| Compound | Symmetry | System | Theory | Remark | Result |
|---|---|---|---|---|---|
| Cd3S2Te | P63mc, #186 | - | hybrid DFT (HSE06) | - | calculated bandgap energy 0.8 eV |
| nickel monosilicide(001) surface | Pmmn, #59 | 9.4 Å film | DFT (PBEsol) | - | surface energy 2.1 J/m^2 |
| MgCd5Te6 | P-4m2 | - | DFT (r2SCAN) | - | a 4.633 angstrom; unit-cell edge length c 19.57 angstrom |
| Ga2In2STe5(010) surface | Cm, #8 | 8.3 Å film | DFT (PBEsol) | - | E_vac − E_VBM 5.4 eV |
| ZnTi(101) surface | P4/mmm, #123 | 9.0 Å film | DFT (PBEsol) | - | surface energy 2.0 J/m^2 |
| MoTiSiC3 | P3m1, #156 | nitrogen atom occupying a carbon lattice site (N_C) (site 1 of 6), 1 in 18 | hybrid DFT (HSE06) | - | density of states N(E) averaged over approximately E_F ± 0.4 eV 0.245 states/eV per atom |
| Cd2MgO3(010) surface | Cc, #9 | 5.2 Å film | DFT (r2SCAN) | - | CBM depth below vacuum 4.0 eV |
| Al3NiPtRh | P4mm, #99 | lead atom occupying an aluminum lattice site (Pb_Al) (next to 5 Al, 4 Ni and 4 Pt), 1 in 12 | DFT (PBEsol) | - | density of states N(E) averaged over approximately E_F ± 0.4 eV 0.384 states/eV per atom |
| ReMo3S6Se2 | Imm2, #44 | tantalum atom occupying a molybdenum lattice site (Ta_Mo) (next to 6 S), 1 in 6 | HSE06+D3(BJ) | doubtful: it includes the strain energy of another functional's geometry | substitutional energy -2.4 eV |
| PdSeO3 | - | P substituting for O (3-fold site) in a sheet, 1 in 18 | HSE03 | doubtful | E_vac − E_VBM 5.8 eV |
| La3NPSb | P21/m | (110) surface, 11.5 Å film | vdW-DF3-opt1 | - | E_vac − E_VBM 3.7 eV |
| BiYK2S4 | P2/m, #10 | neutral yttrium-on-potassium antisite defect (Y_K) (site 2 of 2), 32-atom cell, from the pure elements | DFT (PBEsol) | - | formation enthalpy 1.3 eV |